Within r2SCAN+rVV10, tetrakis(dimethylamido)hafnium adsorbed on a full inhibitor layer of 1,2-ethanedithiol (bound by ethanedithiol → C2H5S2* + ½ H2; 3.2 per nm²), less one molecule per cell, on clean Ru(0001) (1.57 nm² supercell) (remark: not checked against measurements) is found to have a non-dissociative adsorption energy (negative if bound) of -1.14 eV.

Within optB88-vdW//r2SCAN+rVV10, MoCl5 adsorbed on a full inhibitor layer of (dimethylamino)trimethylsilane (bound by SiMe3(NMe2) → SiC5H14N* + ½ H2; 1.9 per nm²) on clean Cu(110) (1.08 nm² supercell) (remark: not checked against measurements; the inhibitors move aside, over an unknown barrier) is found to have a non-dissociative adsorption energy (negative if bound) of -2.76 eV.

Within rev-vdW-DF2//r2SCAN+rVV10, MoCl5 adsorbed on a full inhibitor layer of acetone (bound by acetone → C3H5O* + ½ H2; 3.4 per nm²), less one molecule per cell, on bare TiN(100) (1.78 nm² cell) (remark: not checked against measurements) is found to have a non-dissociative adsorption energy (negative if bound) of -3.45 eV.

Tricarbonyl(trimethylenemethane)ruthenium adsorbed on α-cristobalite SiO2(101) with 4.9 OCH3 per nm² (1.63 nm² cell) was studied in ωB97M-V//r2SCAN+rVV10 (remark: not checked against measurements), where its non-dissociative adsorption energy (negative if bound) equals -0.56 eV.

Within optB88-vdW//r2SCAN+rVV10, MoCl5 adsorbed on a full inhibitor layer of aniline (bound by aniline → C6H6N* + ½ H2; 3.5 per nm²), less one molecule per cell, on W(110), with half a layer of O in threefold hollows (2×1) (1.70 nm² cell) (remark: not checked against measurements) is found to have a non-dissociative adsorption energy (negative if bound) of -2.19 eV.

Within optB88-vdW//r2SCAN+rVV10, tricarbonyl(trimethylenemethane)ruthenium adsorbed on a full inhibitor layer of butanethiol (bound by BuSH → C4H9S* + H*; 0.8 per nm²) on bare a-HfO2 (1.19 nm² supercell) (remark: not checked against measurements; one patch of a glass that a learned potential made) is found to have a non-dissociative adsorption energy (negative if bound) of -1.22 eV.